When the band of the Hf-N stretch of N bonded to two C and Hf (mixed with the skeletal bend at N bonded to two C and Hf; the lower in wavenumber of 2 such; one mode per cell) at the reacting site before the step O-H* + O-Hf(C5H5)(NMe2)2* → (O)2Hf(C5H5)(NMe2)* + HNMe2 (earlier: HfCp(NMe2)3 binds at O-H and loses NMe2 as HNMe2) on a-SiO₂ with 4.1 surface OH sites per nm² (1.5 nm² cell) is calculated with rev-vdW-DF2 (remark: not checked against measurements; one small patch, and a learned potential made the glass), the infrared intensity (per cell, field normal to the surface) is 1.7 km/mol.

When the band of the Hf-N stretch of N bonded to two C and Hf (mixed with the rock of CH3 bonded to N; 3 modes per cell) at the reacting site after the step O-H* + Hf(NEtMe)4 → O-Hf(NEtMe)3* + HNEtMe on Si(100)-(2×1), with one OH and one H on each dimer, and every OH on the same side of the row (1.2 nm² cell) is calculated with rev-vdW-DF2 (remark: not checked against measurements; the product may have lower forms), the infrared intensity (per cell, field normal to the surface) is 2.2 km/mol.

When the band of the Al-N stretch of NH2 bonded to Al (mixed with the motion of the slab's own bonds; one mode per cell) at the reacting site after the step N-H* + MoO2Cl2 → N-MoO2Cl* + HCl on AlN(10-10) slab with a single H adsorbed on every top-layer N and a single NH₂ on every top-layer Al (0.9 nm² cell) is calculated with PBEsol (remark: not checked against measurements; the product may have lower forms; rough, from few k-points), the infrared intensity (per cell, summed over both in-plane directions) is 25 km/mol.

When the band of the bend of PH bonded to Ga, In and P (the lower in wavenumber of 2 such; one mode per cell) at the reacting site before the step PH3(g) + H* → PH2* + H2(g) (at a surface P atom; with one H on each dimer) on H-covered In0.5Ga0.5P(001)-2×2 (1.3 nm² cell) is calculated with PBEsol (remark: not checked against measurements), the infrared intensity (per cell, field normal to the surface) is 0.0 km/mol.